First-principles data

r2SCAN run on Al4PtSc5 (P4/mmm, No. 123) finished: colour CIELAB (L*) = 81, colour CIELAB (a*) = -1, colour CIELAB (b*) = 5, colour CIELAB (C*) = 5
r2SCAN+rVV10 run on SiSe (C2, No. 5) finished: interband ε2 (3 eV) = 1.3, interband ε2 (5 eV) = 11
r2SCAN run on hR24-WB3 (R-3m) finished: nearest neighbours (B–B) = 1.71 Å, nearest neighbours (W–B) = 2.33 Å
r2SCAN+SOC run on Na2Tl2PdO6 (C2/m) finished: valence spin splitting = 0.00 meV, valence spin splitting coefficient α = 0.00 eV Å, conduction spin splitting = 0.00 meV, conduction spin splitting coefficient α = 0.00 eV Å
r2SCAN+U+rVV10 run on PdCu2AgCl8 (P2/m, No. 10) finished: electrons per atom (filled shells, Ag 4d) = 9.5, band centre from the valence band top (filled shells, Ag 4d) = -3.77 eV, electrons per atom (filled shells, Cu 3d) = 9.4, band centre from the valence band top (filled shells, Cu 3d) = -3.89 eV, electrons per atom (filled shells, Pd 4d) = 8.7, band centre from the valence band top (filled shells, Pd 4d) = -2.02 eV
r2SCAN run on Ga4ZnRh3Sr2 (P-4m2, No. 115) finished: colour CIELAB (L*) = 79, colour CIELAB (a*) = 4, colour CIELAB (b*) = -2, colour CIELAB (C*) = 5
r2SCAN+rVV10 run on Hf3Te4 (P63/m) finished: elastic constant (C11) = 87.1 GPa, elastic constant (C12) = 37.4 GPa, elastic constant (C13) = 39.6 GPa, elastic constant (C33) = 95.7 GPa, elastic constant (C44) = 49.6 GPa
r2SCAN run on V3Ta2C4 (C2/m, No. 12) finished: states at Fermi level with spin-orbit coupling = 0.41 per eV per atom, cohesive energy with spin-orbit coupling = 7.19 eV/atom
r2SCAN run on PdCu2GeSe4 (I-42m, No. 121) finished: permittivity at 633 nm (ε1) = 0.35, permittivity at 633 nm (ε2) = 6.0
r2SCAN+rVV10 run on Bi6Ba4Se13 (P2_1/m, No. 11) finished: electrons per atom (filled shells, Ba 5p) = 6.0, band centre from the valence band top (filled shells, Ba 5p) = -12.57 eV, electrons per atom (filled shells, Bi 6s) = 2.0, band centre from the valence band top (filled shells, Bi 6s) = -10.34 eV, electrons per atom (filled shells, Bi 6p) = 2.3, electrons per atom (filled shells, Se 4p) = 4.8
r2SCAN+rVV10 shifted to the HSE06 gap run on Ca3SbAs (Pmmn) finished: refractive index at long wavelengths = 2.92, electronic permittivity = 8.51, refractive index at 589 nm = 3.89, birefringence at long wavelengths = 0.117, birefringence at 589 nm = 0.911, onset of direct absorption at 1 per μm = 1.73 eV
r2SCAN run on ZnRu2Sb (Fm-3m, No. 225) finished: calculated band gap with spin-orbit coupling = 0.00 eV
r2SCAN run on Sc5Co (C2/m) finished: site moments (Co) = 1.28 μB
r2SCAN run on SnPd2Ca2 (C2/c, No. 15) finished: width of hyperbolic range = 0.00 eV, mean interband ε2 from 800 to 2500 nm = 26
r2SCAN run on RuMg2LaSr (P4/mmm, No. 123) finished: plasma frequency = 4.35 eV, rms Fermi velocity = 5.43 ×10⁵ m/s, resistivity times mean free path = 14.9 ×10⁻¹⁶ Ω m², lowest plasma frequency = 3.46 eV, highest plasma frequency = 5.72 eV, resistivity times mean free path along best axis = 8.73 ×10⁻¹⁶ Ω m²
r2SCAN run on Zn5Pd2La (Immm, No. 71) finished: formation energy = -0.47 eV per atom